Computed values

Compound; System; Theory; Remark; Quadrupole interaction constant C_Q of the ⁷¹Ga nucleus [MHz]; Electric field gradient asymmetry parameter
non-crystalline InGaZnO4; "Ga atom (bonded to 4 O; 3.43 Å from the defect) at an O vacancy holding two H (charge 0; as two H on metals; the missing O was bonded to 1 In, 1 Ga and 1 Zn; nearest metals Ga at 1.8 Å, Zn at 2.2 Å, In at 2.3 Å, Zn at 2.8 Å and Ga at 3.6 Å)"; r²SCAN; "such values missed their lab check; a learned potential made the glass; includes a lasting rearrangement of the glass; the sign means little, as η is near 1"; -13.3; 0.94